amorphous HfO2 with 6.7 OH per 100 Å² of surface, reaction Mo(PhEt)2 → Mo(PhEt)* + PhEt (Mo(PhEt)2 = bis(ethylbenzene)molybdenum), cell footprint 1.19 nm², gas pressure set to 10 Pa by transition-state theory on HSE06-D3(BJ)//r2SCAN+rVV10 (remark: r2SCAN+rVV10 missed its lab check on sticking probabilities; a lower path may exist; an approximate top, which may be no true saddle; crowded by its periodic images; its electronic state is in doubt; one patch of a glass that a learned potential made; the saddle covers only part of the step; with estimated vibrations) -> log10 of the net rate per site in s⁻¹ at 150 °C, for this reaction in the absence of competing ones -13.0, log10 of the net rate per site in s⁻¹ at 250 °C, for this reaction in the absence of competing ones -8.3, log10 of the net rate per site in s⁻¹ at 350 °C, for this reaction in the absence of competing ones -6.4, log10 of the net rate per site in s⁻¹ at 450 °C, for this reaction in the absence of competing ones -5.7